Relaxed structures from a DFT study of interstitial H in amorphous In-W-Zn oxide (In:W:Zn = 3:1:2)

They can include metastable forms and reference structures, such as a clean host or a free molecule. Learned potentials proposed many of the starting structures, and made any amorphous part.

A periodic cell (HIn30O95W10Zn20, charge +1), relaxed in r2SCAN:
156
Lattice="12.6122 0 0 0 12.6122 0 0 0 12.6122" pbc="T T T"
Zn 8.362 2.103 0.091
Zn 12.275 6.225 0.098
O 9.959 11.869 0.179
O 0.044 0.051 0.257
O 1.104 7.528 0.303
O 5.999 10.918 0.391
Zn 4.188 10.1 0.513
O 7.492 3.768 0.72
O 10.259 6.909 0.771
In 8.158 10.899 0.834
Zn 2.693 6.419 0.908
O 0.921 10.308 0.855
O 2.4 4.389 0.96
In 8.864 5.357 0.993
W 1.813 12.465 0.983
Zn 5.802 0.296 1.175
In 10.938 0.973 1.242
O 2.151 1.57 1.213
In 11.445 10.576 1.24
O 5.067 2.227 1.278
O 3.388 11.528 1.547
O 7.062 6.389 1.626
O 3.956 8.672 1.829
O 8.918 1.363 1.992
O 12.246 5.678 2.054
Zn 1.012 8.622 2.086
O 11.962 2.552 2.165
O 9.479 9.913 2.222
Zn 3.374 2.73 2.279
Zn 10.278 8.027 2.348
In 6.169 3.809 2.378
O 9.918 4.327 2.496
O 7.265 12.072 2.513
O 2.256 6.97 2.788
O 11.846 9.019 2.823
O 11.184 12.114 2.767
O 1.326 12.196 2.818
W 11.827 4.187 2.89
O 4.313 4.276 3.161
O 7.105 8.831 3.183
O 9.06 6.854 3.334
O 6.674 2.033 3.449
O 5.25 6.951 3.466
W 7.253 7.066 3.507
W 3.793 8.041 3.501
W 8.165 1.029 3.618
O 1.034 4.056 3.562
In 2.998 11.256 3.728
O 2.04 9.339 3.81
O 4.829 12.121 3.808
In 6.289 10.69 3.862
O 3.194 1.695 3.973
O 7.067 5.02 3.951
In 10.25 10.353 4.137
Zn 8.902 4.351 4.23
In 12.548 12.507 4.322
O 4.489 9.473 4.381
O 9.185 2.316 4.478
In 1.507 5.887 4.5
O 9.034 12.152 4.568
O 11.356 4.493 4.662
In 1.705 2.57 5.006
In 4.925 1.147 5.089
In 4.503 4.743 5.139
O 3.289 6.905 5.113
O 12.429 1.713 5.208
O 0.053 7.179 5.231
O 11.938 10.784 5.238
O 7.017 0.535 5.278
O 9.855 8.573 5.344
O 7.256 7.267 5.381
In 0.641 9.231 5.402
O 1.881 11.927 5.51
Zn 10.768 2.669 5.553
In 10.69 6.662 5.595
O 6.847 10.546 5.832
O 2.374 4.393 5.85
O 9.252 5.261 5.938
O 5.116 2.937 6.052
In 8.131 8.972 6.447
W 8.222 12.247 6.524
In 7.373 5.481 6.783
O 5.242 5.645 6.844
O 9.282 10.822 6.815
O 4.231 12.574 6.799
O 2.223 1.778 7.008
O 1.858 8.475 7.011
O 9.229 0.928 7.075
In 3.672 7.267 7.224
W 2.27 12.516 7.24
O 10.731 2.9 7.393
O 5.027 8.809 7.509
O 12.186 9.112 7.56
In 5.348 10.841 7.562
O 11.644 6.409 7.715
O 0.414 12.465 7.724
O 7.532 3.654 7.829
In 1.981 4.084 7.923
O 1.8 6.204 7.881
O 6.979 12.27 7.893
Zn 12.099 1.641 8.035
In 5.593 3.146 8.045
O 2.784 10.927 8.016
W 0.479 7.58 8.051
Zn 11.295 4.56 8.2
O 7.498 9.389 8.363
Zn 9.05 2.597 8.471
O 7.722 6.46 8.577
Zn 12.136 10.821 8.588
O 0.253 3.459 8.765
O 3.758 3.735 8.868
In 6.237 7.829 8.979
O 2.475 0.481 9.3
O 4.267 6.918 9.307
Zn 8.947 10.111 9.362
O 10.528 11.101 9.524
O 10.045 4.158 9.707
O 5.479 1.885 9.77
Zn 3.497 1.952 9.819
O 0.639 7.886 9.786
O 5.212 11.216 9.778
O 11.573 1.135 9.913
O 8.558 1.38 9.892
Zn 8.727 5.522 9.896
In 6.789 0.268 10.048
O 9.557 8.274 10.014
In 3.123 11.135 10.117
Zn 4.144 5.2 10.227
O 0.849 10.82 10.206
H 11.595 6.783 10.308
In 9.888 0.028 10.743
In 0.724 0.291 10.666
O 2.202 5.045 10.77
O 7.963 11.252 10.807
In 11.498 3.102 10.854
Zn 3.945 7.894 10.971
O 6.009 8.281 11.034
O 5.844 4.72 11.057
O 11.127 6.533 11.112
Zn 6.352 10.177 11.151
O 0.945 2.279 11.28
O 3.134 9.52 11.495
O 3.444 2.798 11.575
In 0.897 9.218 11.626
O 8.404 6.316 11.676
W 9.789 8.018 11.745
In 5.593 2.832 11.882
O 2.523 12.286 11.879
W 1.859 3.778 11.962
O 11.224 9.129 12.136
O 6.793 1.071 12.166
O 10.215 2.058 12.206
O 0.003 4.352 12.178
In 6.271 6.48 12.221
O 4.186 6.57 12.363
O 8.47 8.98 12.482

A periodic cell (HIn30O95W10Zn20, charge +1), relaxed in HSE06:
156
Lattice="12.6122 0 0 0 12.6122 0 0 0 12.6122" pbc="T T T"
Zn 8.357 2.133 0.12
Zn 12.274 6.237 0.09
O 9.948 11.853 0.19
O 0.053 0.064 0.28
O 1.101 7.549 0.295
O 6.02 10.918 0.387
Zn 4.202 10.088 0.517
O 7.507 3.794 0.747
O 10.247 6.931 0.779
O 2.377 4.41 0.903
Zn 2.7 6.442 0.889
O 0.904 10.325 0.855
In 8.163 10.894 0.894
In 8.832 5.408 1.035
W 1.812 12.441 0.994
Zn 5.846 0.308 1.147
O 2.177 1.524 1.242
In 10.935 0.956 1.252
O 5.088 2.229 1.263
In 11.437 10.569 1.265
O 7.015 6.409 1.618
O 3.366 11.492 1.555
O 3.941 8.659 1.839
O 8.918 1.338 2.007
O 12.229 5.651 2.038
O 11.927 2.576 2.146
Zn 1.004 8.619 2.082
Zn 3.418 2.674 2.296
O 9.473 9.93 2.278
In 6.178 3.813 2.375
Zn 10.261 8.042 2.372
O 9.905 4.348 2.491
O 7.234 12.076 2.514
O 2.257 6.958 2.788
O 11.844 9.02 2.805
O 11.197 12.114 2.771
O 1.335 12.178 2.833
W 11.795 4.188 2.889
O 4.328 4.254 3.161
O 7.061 8.829 3.182
O 9.007 6.864 3.294
O 6.681 2.038 3.436
O 5.225 6.94 3.47
W 7.218 7.073 3.507
W 3.78 8.032 3.503
W 8.161 1.049 3.626
O 0.984 4.066 3.6
In 2.986 11.226 3.73
O 2.035 9.323 3.814
O 4.795 12.101 3.846
O 7.068 5.033 3.929
In 6.267 10.698 3.858
O 3.19 1.709 4.008
Zn 8.912 4.389 4.248
In 10.244 10.365 4.179
In 12.561 12.486 4.319
O 4.478 9.458 4.369
O 9.168 2.324 4.481
In 1.514 5.884 4.496
O 9.014 12.166 4.54
O 11.3 4.473 4.654
In 1.689 2.574 5.011
In 4.893 1.117 5.12
In 4.512 4.698 5.134
O 3.261 6.932 5.112
O 12.434 1.695 5.175
O 0.049 7.163 5.215
O 11.965 10.758 5.217
O 7.004 0.536 5.265
O 9.853 8.553 5.327
O 7.241 7.275 5.364
In 0.649 9.201 5.399
O 1.894 11.9 5.531
Zn 10.774 2.645 5.566
In 10.706 6.67 5.653
O 2.392 4.387 5.838
O 6.837 10.551 5.813
O 9.234 5.316 5.956
O 5.128 2.91 6.051
In 8.121 8.979 6.395
W 8.197 12.237 6.496
O 9.284 10.828 6.719
In 7.366 5.487 6.813
O 5.247 5.666 6.783
O 4.231 12.565 6.823
O 9.193 0.916 7.036
O 2.242 1.739 6.985
O 1.86 8.479 7.012
In 3.699 7.289 7.203
W 2.253 12.504 7.243
O 10.735 2.88 7.409
O 5.04 8.828 7.523
O 12.195 9.087 7.573
In 5.321 10.855 7.57
O 11.688 6.397 7.726
O 0.421 12.459 7.727
O 7.524 3.641 7.805
In 2.023 4.123 7.911
O 1.831 6.223 7.871
O 6.983 12.237 7.879
In 5.612 3.088 8.03
O 2.792 10.936 8.033
Zn 12.121 1.648 8.075
W 0.504 7.581 8.062
Zn 11.334 4.532 8.235
O 7.555 9.337 8.318
Zn 9.05 2.598 8.465
O 7.689 6.415 8.622
Zn 12.149 10.809 8.614
O 0.314 3.443 8.707
O 3.792 3.729 8.834
In 6.261 7.843 8.975
O 2.46 0.482 9.31
O 4.298 6.921 9.277
Zn 8.955 10.102 9.351
O 10.524 11.114 9.504
O 10.075 4.163 9.735
O 5.483 1.866 9.754
Zn 3.499 1.955 9.797
O 0.665 7.887 9.783
O 5.21 11.226 9.778
O 11.585 1.133 9.949
O 8.578 1.361 9.873
Zn 8.766 5.548 9.938
In 6.806 0.272 10.032
O 9.541 8.272 10.056
In 3.128 11.153 10.124
Zn 4.178 5.203 10.193
O 0.849 10.832 10.229
H 11.579 6.827 10.323
In 9.882 0.008 10.745
In 0.735 0.3 10.695
O 2.219 5.039 10.718
O 7.967 11.261 10.759
In 11.471 3.079 10.904
Zn 3.959 7.907 10.936
O 6.024 8.29 11.018
O 5.833 4.714 11.096
O 11.115 6.568 11.122
Zn 6.371 10.191 11.153
O 0.936 2.289 11.3
O 3.141 9.53 11.479
O 3.432 2.801 11.556
In 0.912 9.24 11.638
O 8.398 6.339 11.707
W 9.783 8.039 11.779
In 5.571 2.827 11.874
W 1.859 3.8 11.919
O 2.518 12.276 11.896
O 6.8 1.103 12.14
O 0.012 4.378 12.117
O 10.205 2.033 12.226
In 6.26 6.492 12.216
O 11.214 9.141 12.152
O 4.188 6.602 12.34
O 8.48 9.009 12.511

A periodic cell (HIn30O95W10Zn20, charge -1), relaxed in r2SCAN:
156
Lattice="12.6122 0 0 0 12.6122 0 0 0 12.6122" pbc="T T T"
Zn 8.361 2.071 0.145
O 1.159 7.478 0.226
O 0.102 0.052 0.305
O 9.898 11.811 0.255
O 6.042 10.865 0.44
Zn 4.222 10.028 0.544
O 7.51 3.751 0.686
O 10.297 6.861 0.727
In 8.895 5.355 0.845
O 0.956 10.3 0.817
Zn 2.758 6.399 0.879
O 2.382 4.368 0.988
In 8.21 10.653 0.991
W 1.864 12.399 1.058
Zn 5.921 0.23 1.165
In 10.943 0.915 1.249
O 5.138 2.183 1.318
In 11.467 10.505 1.294
O 2.272 1.474 1.417
O 7.113 6.374 1.57
O 3.397 11.42 1.614
O 3.867 8.552 1.77
O 11.981 2.602 1.938
Zn 1.195 8.589 1.918
O 8.914 1.366 2.024
O 12.303 5.613 2.008
Zn 3.445 2.745 2.333
Zn 10.412 7.924 2.315
In 6.26 3.767 2.398
O 9.929 4.325 2.386
O 9.605 9.799 2.387
O 7.353 11.987 2.58
O 11.199 12.079 2.696
W 11.836 4.143 2.827
O 2.324 6.851 2.767
O 12.044 8.851 2.762
O 1.321 12.108 2.894
O 7.092 8.831 3.031
O 4.391 4.343 3.081
O 5.273 6.946 3.448
O 9.104 6.91 3.37
W 7.295 7.1 3.436
O 6.684 1.976 3.538
W 3.813 7.981 3.507
O 0.997 3.942 3.603
W 8.216 1.001 3.664
O 2.067 9.302 3.743
In 2.996 11.182 3.818
O 7.131 5.017 3.901
O 4.778 12.165 3.868
In 6.314 10.735 4.032
Zn 8.957 4.339 4.13
O 3.422 2.153 4.306
O 4.557 9.485 4.262
In 12.422 12.343 4.343
In 9.84 10.223 4.419
O 9.132 2.362 4.502
In 1.597 5.777 4.463
O 11.253 4.38 4.599
O 9.317 12.366 4.679
In 0.309 8.942 4.833
O 12.279 1.652 4.943
O 12.55 6.91 4.866
In 1.56 2.483 5.117
In 4.431 4.224 5.133
O 3.19 7.063 5.125
O 7.033 0.227 5.209
In 5.035 1.083 5.238
O 11.761 10.599 5.186
O 7.218 7.299 5.296
O 7.833 10.309 5.381
O 1.877 12.11 5.539
Zn 10.718 2.601 5.632
In 10.717 6.409 5.641
O 9.997 8.384 5.632
O 2.398 4.351 5.878
O 9.168 5.118 5.929
O 5.67 2.847 6.143
H 5.14 11.199 6.11
In 7.265 5.461 6.587
W 8.348 12.223 6.586
O 5.158 5.433 6.733
In 8.273 8.645 6.737
O 1.304 8.586 6.784
O 3.801 0.778 6.978
O 9.171 1.086 7.012
O 1.486 2.011 7.217
In 3.678 7.008 7.23
O 9.405 10.921 7.227
W 2.181 12.594 7.319
O 10.822 3.011 7.449
O 4.914 8.616 7.505
O 11.707 6.418 7.634
In 5.369 10.649 7.73
O 1.807 6.254 7.792
O 6.998 12.299 7.815
O 0.336 12.409 7.77
In 1.853 4.169 8.009
O 2.871 11.036 7.964
Zn 12.265 1.827 8.122
O 7.821 6.806 8.134
W 0.39 7.755 8.107
In 5.621 3.279 8.168
O 11.796 9.061 8.193
O 7.546 4.036 8.273
O 7.271 9.572 8.319
Zn 11.248 4.717 8.398
Zn 9.131 2.669 8.515
Zn 12.057 10.925 8.7
O 3.699 3.733 8.854
In 6.216 7.818 8.979
O 0.178 3.716 9.101
O 4.352 6.78 9.336
Zn 8.911 10.298 9.306
O 2.379 0.529 9.375
Zn 8.339 5.294 9.726
O 1.131 8.017 9.728
O 8.536 1.412 9.848
O 5.455 1.905 9.788
Zn 3.465 1.982 9.831
O 9.959 4.174 9.786
O 5.173 11.229 9.797
O 10.544 11.18 9.763
O 11.602 1.212 9.934
O 9.371 8.478 9.925
In 6.771 0.304 10.004
O 0.896 10.875 10.246
In 3.088 11.168 10.163
Zn 4.137 5.135 10.349
O 7.908 11.313 10.719
In 9.845 0.118 10.848
In 0.676 0.302 10.774
O 2.197 5.077 10.79
In 11.487 3.149 10.871
Zn 3.892 7.863 10.912
O 5.936 4.685 11.006
O 11.144 6.744 10.969
O 5.995 8.311 11.01
Zn 6.416 10.183 11.194
O 0.967 2.262 11.45
O 8.377 6.274 11.478
W 9.917 7.982 11.528
O 3.179 9.513 11.497
O 3.466 2.866 11.588
In 0.88 9.188 11.563
In 5.606 2.825 11.917
W 1.823 3.814 11.984
O 2.582 12.308 11.953
O 6.804 1.06 12.15
O 11.282 9.172 12.092
O 10.198 1.981 12.189
O 12.597 4.417 12.152
In 6.319 6.516 12.176
O 4.225 6.491 12.278
O 8.586 8.867 12.548
Zn 12.215 6.289 12.608

A periodic cell (HIn30O95W10Zn20, charge -1), relaxed in HSE06:
156
Lattice="12.6122 0 0 0 12.6122 0 0 0 12.6122" pbc="T T T"
Zn 12.217 6.29 0.012
Zn 8.395 2.081 0.208
O 1.171 7.485 0.215
O 9.912 11.798 0.246
O 0.155 0.109 0.297
O 6.044 10.85 0.433
Zn 4.218 9.987 0.554
O 7.535 3.76 0.703
O 10.327 6.855 0.738
O 0.937 10.322 0.801
O 2.356 4.433 0.919
In 8.884 5.403 0.926
Zn 2.809 6.449 0.87
In 8.223 10.64 0.984
Zn 5.973 0.23 1.124
W 1.885 12.365 1.068
In 10.972 0.899 1.241
O 5.177 2.169 1.289
In 11.455 10.483 1.29
O 2.335 1.416 1.433
O 7.069 6.386 1.542
O 3.377 11.357 1.641
O 3.784 8.479 1.741
Zn 1.209 8.601 1.902
O 8.946 1.335 2.04
O 11.963 2.589 1.984
O 12.304 5.565 2.002
Zn 10.399 7.945 2.309
Zn 3.506 2.656 2.363
In 6.266 3.761 2.39
O 9.931 4.324 2.394
O 9.605 9.82 2.406
O 7.338 11.988 2.554
O 12.051 8.847 2.738
O 11.236 12.073 2.666
O 2.309 6.819 2.798
W 11.825 4.131 2.85
O 1.337 12.099 2.91
O 7.057 8.827 2.983
O 4.399 4.283 3.084
O 9.061 6.923 3.315
O 5.236 6.935 3.41
W 7.266 7.109 3.409
O 6.703 1.972 3.507
W 3.786 7.953 3.509
W 8.215 1.006 3.662
O 0.963 3.947 3.656
O 7.145 5.028 3.829
O 2.058 9.29 3.755
In 2.981 11.161 3.842
O 4.754 12.138 3.916
In 6.3 10.727 3.974
Zn 8.954 4.345 4.142
O 4.552 9.467 4.195
O 3.403 2.133 4.348
In 12.423 12.344 4.324
In 9.826 10.227 4.435
O 9.121 2.35 4.505
In 1.576 5.783 4.497
O 11.22 4.375 4.607
O 9.296 12.352 4.652
In 0.285 8.931 4.8
O 12.516 6.904 4.864
O 12.289 1.627 4.977
In 4.408 4.183 5.126
O 3.187 7.08 5.13
O 11.762 10.597 5.144
O 7.027 0.245 5.192
In 1.549 2.493 5.155
O 7.165 7.305 5.227
In 5.001 1.039 5.28
O 7.785 10.322 5.349
Zn 10.725 2.594 5.643
O 9.952 8.389 5.604
O 1.886 12.123 5.581
In 10.697 6.431 5.679
O 2.394 4.362 5.89
O 9.14 5.154 5.924
O 5.65 2.815 6.119
H 5.103 11.207 6.136
In 7.26 5.486 6.62
W 8.327 12.223 6.559
O 5.163 5.419 6.67
In 8.212 8.673 6.692
O 1.236 8.588 6.762
O 3.792 0.795 7.026
O 9.178 1.063 6.972
O 1.484 2.037 7.246
In 3.716 6.967 7.243
O 9.379 10.916 7.16
W 2.175 12.607 7.347
O 10.803 3.024 7.467
O 11.709 6.419 7.645
O 4.84 8.636 7.581
In 5.361 10.653 7.743
O 1.822 6.277 7.78
O 7.003 12.329 7.796
O 0.354 12.44 7.825
O 7.77 6.974 7.949
In 1.843 4.204 8.047
O 2.839 11.053 7.984
In 5.595 3.226 8.125
W 0.38 7.766 8.105
Zn 12.271 1.866 8.155
O 11.789 9.054 8.234
O 7.494 4.031 8.277
O 7.239 9.628 8.307
Zn 9.115 2.653 8.474
Zn 11.17 4.745 8.458
Zn 12.073 10.929 8.741
O 3.706 3.74 8.822
In 6.232 7.848 8.968
O 0.144 3.758 9.114
O 4.436 6.702 9.33
Zn 8.89 10.301 9.305
O 2.423 0.536 9.412
O 1.145 8.038 9.704
O 10.509 11.229 9.71
O 8.56 1.405 9.828
O 5.482 1.914 9.786
O 9.892 4.128 9.847
O 5.163 11.253 9.792
Zn 3.478 2.02 9.885
In 6.793 0.32 9.986
O 11.658 1.236 9.999
O 9.35 8.485 9.963
Zn 8.087 4.882 10.089
In 3.092 11.157 10.172
O 0.901 10.892 10.279
Zn 4.211 5.069 10.392
O 2.152 5.155 10.72
O 7.901 11.333 10.721
In 0.732 0.326 10.794
In 9.848 0.12 10.854
In 11.448 3.151 10.874
Zn 3.895 7.818 10.861
O 6.18 4.69 10.957
O 11.147 6.746 10.969
O 6.007 8.328 10.991
Zn 6.388 10.22 11.175
O 1.205 2.286 11.386
O 3.628 3.14 11.517
W 9.912 7.951 11.534
O 3.193 9.477 11.468
O 8.412 6.281 11.552
In 0.876 9.185 11.557
In 5.684 2.843 11.914
W 1.818 3.91 11.921
O 2.622 12.268 11.985
O 6.857 1.084 12.132
O 12.585 4.385 12.124
O 11.284 9.147 12.096
O 10.214 1.961 12.2
O 4.276 6.412 12.21
In 6.36 6.588 12.171
O 8.615 8.852 12.579

A periodic cell (HIn30O95W10Zn20, charge -1), relaxed in r2SCAN:
156
Lattice="12.6122 0 0 0 12.6122 0 0 0 12.6122" pbc="T T T"
Zn 8.409 2.152 0.131
Zn 12.186 6.256 0.133
O 9.994 11.893 0.189
O 0.092 0.008 0.3
O 8.847 8.931 0.291
O 1.045 7.551 0.4
O 6.007 10.929 0.4
Zn 4.252 10.023 0.615
O 7.564 3.776 0.708
In 8.164 10.916 0.701
O 10.335 6.906 0.807
O 2.387 4.458 0.918
O 1.077 10.312 0.865
Zn 2.649 6.479 0.97
In 11.605 10.712 0.963
W 1.915 12.405 1.04
Zn 5.853 0.362 1.108
In 8.811 5.488 1.116
O 5.101 2.238 1.241
In 10.983 1.013 1.261
O 2.19 1.518 1.294
O 3.496 11.534 1.601
O 6.719 6.09 1.68
O 9.046 1.529 2.022
O 3.957 8.69 2
O 12 2.591 2.113
O 12.328 5.679 2.117
Zn 9.677 8.359 2.114
Zn 0.795 8.632 2.149
Zn 3.461 2.573 2.344
In 6.15 3.963 2.308
O 11.456 9.212 2.432
O 7.244 12.394 2.419
O 9.953 4.397 2.559
O 8.676 10.163 2.663
O 11.246 12.091 2.718
W 11.848 4.194 2.922
O 2.163 6.926 2.876
O 1.413 12.105 2.866
O 8.721 6.892 3.034
O 6.598 8.687 3.107
O 4.27 4.138 3.172
O 6.721 2.23 3.455
W 8.172 1.197 3.599
O 1.101 3.995 3.553
O 5.036 6.718 3.634
W 6.99 7.022 3.604
W 3.649 7.978 3.626
In 6.739 10.737 3.69
O 1.867 9.295 3.779
In 3.091 11.132 3.796
O 3.217 1.477 4.005
In 10.304 10.458 3.956
O 4.978 11.853 3.963
O 6.994 5.008 4.098
Zn 8.917 4.452 4.261
In 0.001 12.456 4.323
O 9.205 2.442 4.521
O 9.086 12.309 4.534
In 1.359 5.83 4.592
O 11.478 4.433 4.705
O 4.195 9.301 4.688
In 1.765 2.514 4.985
O 9.797 8.685 4.951
In 4.958 1.011 5.125
In 4.508 4.718 5.113
O 12.472 1.659 5.197
O 3.139 6.818 5.229
O 11.959 10.736 5.19
O 7.054 0.621 5.258
O 12.609 7.25 5.306
O 7.218 7.333 5.402
Zn 10.832 2.685 5.557
In 0.714 9.272 5.574
O 1.909 11.772 5.565
O 7.019 10.547 5.742
O 2.334 4.329 5.877
O 9.323 5.381 5.903
In 10.618 6.996 5.916
O 4.985 2.855 6.036
In 8.343 9.021 6.461
W 8.331 12.312 6.459
In 7.455 5.528 6.802
O 5.287 5.571 6.84
O 9.392 10.911 6.824
O 4.247 12.465 6.853
O 9.323 0.999 7.027
O 2.22 1.709 7.011
O 1.923 8.471 7.118
In 3.738 7.236 7.242
H 9.455 7.736 7.321
W 2.294 12.447 7.267
O 10.821 2.942 7.408
In 5.56 10.786 7.502
O 5.05 8.798 7.555
O 7.572 3.611 7.677
O 12.243 9.091 7.698
O 0.425 12.443 7.75
O 7.057 12.34 7.822
In 1.978 4.049 7.924
O 1.87 6.177 7.935
O 11.773 6.406 7.875
Zn 12.144 1.627 8.038
In 5.614 3.208 7.958
O 2.696 10.888 8.114
W 0.591 7.566 8.198
Zn 11.347 4.583 8.276
O 7.429 9.56 8.335
Zn 9.089 2.642 8.424
O 7.619 6.328 8.713
Zn 12.17 10.828 8.7
O 3.78 3.74 8.833
O 0.294 3.437 8.858
In 6.332 7.885 9.016
O 2.518 0.497 9.331
O 4.336 6.927 9.315
Zn 8.894 10.194 9.405
O 10.507 11.136 9.545
O 5.533 1.948 9.724
O 10.039 4.162 9.731
O 8.605 1.379 9.812
Zn 3.56 1.974 9.787
O 5.265 11.285 9.752
O 11.645 1.14 9.919
O 0.916 7.9 9.895
In 6.827 0.314 9.998
Zn 8.751 5.548 10.045
Zn 4.156 5.201 10.166
O 9.165 8.4 10.183
In 3.185 11.168 10.152
O 0.887 10.866 10.286
In 9.937 0.103 10.746
In 0.797 0.335 10.719
O 2.238 5.077 10.725
In 11.528 3.12 10.855
Zn 3.967 7.903 10.943
O 7.959 11.289 10.914
O 11.066 6.663 11.032
O 5.789 4.75 11.093
O 6.032 8.331 11.064
Zn 6.29 10.234 11.135
O 0.913 2.288 11.43
O 3.227 9.552 11.529
O 3.431 2.815 11.552
In 1.015 9.195 11.65
W 10.015 7.981 11.679
O 8.344 6.337 11.781
In 5.614 2.854 11.861
W 1.87 3.838 11.942
O 11.39 9.23 11.921
O 2.605 12.308 11.922
O 6.846 1.121 12.103
O 0.011 4.451 12.107
O 10.244 1.993 12.151
In 6.226 6.495 12.25
O 4.143 6.69 12.426

A periodic cell (HIn30O95W10Zn20, charge -1), relaxed in HSE06:
156
Lattice="12.6122 0 0 0 12.6122 0 0 0 12.6122" pbc="T T T"
Zn 12.186 6.259 0.141
Zn 8.403 2.177 0.153
O 9.99 11.89 0.186
O 0.096 0.016 0.329
O 8.856 8.945 0.287
O 1.043 7.566 0.401
O 6.024 10.924 0.395
Zn 4.261 10.012 0.614
O 7.572 3.804 0.727
In 8.167 10.909 0.704
O 10.329 6.913 0.798
O 2.375 4.468 0.875
O 1.056 10.322 0.856
Zn 2.657 6.492 0.951
In 11.594 10.721 0.958
Zn 5.882 0.383 1.092
In 8.797 5.516 1.121
W 1.916 12.386 1.052
O 5.115 2.258 1.232
In 10.977 1.008 1.271
O 2.213 1.477 1.325
O 3.476 11.499 1.605
O 6.72 6.123 1.667
O 9.041 1.498 2.027
O 3.953 8.677 2.008
O 11.976 2.61 2.096
O 12.313 5.667 2.132
Zn 9.673 8.375 2.105
Zn 0.78 8.65 2.135
In 6.16 3.998 2.306
Zn 3.507 2.544 2.371
O 11.441 9.234 2.422
O 7.218 12.401 2.432
O 9.943 4.413 2.538
O 8.667 10.185 2.659
O 11.249 12.094 2.72
W 11.82 4.19 2.922
O 2.192 6.889 2.878
O 1.428 12.077 2.881
O 8.712 6.919 3.03
O 6.6 8.697 3.135
O 4.295 4.141 3.185
O 6.751 2.26 3.427
W 8.158 1.206 3.598
O 1.058 4 3.594
O 5.05 6.729 3.629
W 6.997 7.037 3.615
W 3.649 7.949 3.616
In 6.729 10.752 3.694
O 1.853 9.258 3.766
In 3.081 11.079 3.797
In 10.292 10.472 3.948
O 3.221 1.508 4.041
O 4.947 11.824 3.986
O 7.017 5.034 4.072
Zn 8.939 4.459 4.27
In 0.013 12.427 4.315
O 9.198 2.428 4.515
O 9.059 12.308 4.533
In 1.369 5.825 4.591
O 11.413 4.376 4.688
O 4.164 9.266 4.686
In 1.745 2.509 5.002
O 9.796 8.712 4.963
In 4.506 4.671 5.131
O 7.026 0.621 5.229
In 4.918 0.965 5.168
O 12.479 1.625 5.172
O 3.138 6.802 5.226
O 11.968 10.709 5.16
O 12.581 7.219 5.28
O 7.23 7.347 5.399
In 0.691 9.228 5.543
Zn 10.829 2.628 5.576
O 1.917 11.738 5.58
O 7.016 10.561 5.739
O 2.341 4.312 5.886
O 9.308 5.413 5.91
In 10.6 7.018 5.929
O 5.018 2.824 6.045
W 8.298 12.318 6.442
In 8.345 9.046 6.453
In 7.451 5.535 6.814
O 5.297 5.583 6.8
O 9.373 10.945 6.823
O 4.24 12.428 6.874
O 9.258 1.024 6.987
O 2.241 1.654 6.992
O 1.9 8.463 7.086
In 3.744 7.257 7.218
H 9.487 7.767 7.331
W 2.272 12.417 7.269
O 10.834 2.915 7.426
In 5.554 10.788 7.517
O 5.047 8.808 7.561
O 7.566 3.638 7.714
O 12.242 9.075 7.714
O 7.035 12.344 7.808
O 0.427 12.433 7.753
In 2.006 4.104 7.935
O 1.895 6.205 7.933
O 11.813 6.395 7.881
In 5.635 3.16 7.957
Zn 12.178 1.636 8.079
O 2.686 10.882 8.137
W 0.597 7.574 8.201
Zn 11.375 4.562 8.293
O 7.436 9.552 8.319
Zn 9.094 2.647 8.43
O 7.634 6.354 8.704
Zn 12.171 10.822 8.728
O 0.342 3.429 8.831
O 3.805 3.733 8.807
In 6.334 7.89 9.003
O 2.503 0.49 9.343
O 4.353 6.927 9.289
Zn 8.89 10.202 9.409
O 10.503 11.152 9.55
O 5.532 1.933 9.717
O 10.063 4.166 9.749
O 8.614 1.361 9.802
Zn 3.558 1.971 9.766
O 5.259 11.292 9.759
O 0.933 7.916 9.886
In 6.835 0.317 9.996
O 11.66 1.146 9.955
Zn 8.774 5.574 10.042
Zn 4.183 5.201 10.138
O 9.182 8.413 10.198
In 3.184 11.179 10.159
O 0.879 10.88 10.312
In 9.939 0.105 10.748
In 0.807 0.341 10.748
O 2.249 5.066 10.69
In 11.513 3.111 10.892
Zn 3.976 7.907 10.92
O 7.952 11.302 10.906
O 11.061 6.683 11.032
O 6.039 8.329 11.042
O 5.785 4.745 11.114
Zn 6.291 10.238 11.13
O 0.911 2.297 11.45
O 3.421 2.817 11.534
O 3.226 9.554 11.515
W 10.021 7.988 11.686
In 1.017 9.204 11.65
O 8.344 6.35 11.782
In 5.591 2.856 11.857
W 1.87 3.849 11.912
O 11.392 9.227 11.929
O 2.599 12.3 11.942
O 6.844 1.153 12.088
O 0.019 4.466 12.069
O 10.238 1.986 12.166
In 6.227 6.5 12.242
O 4.154 6.707 12.409
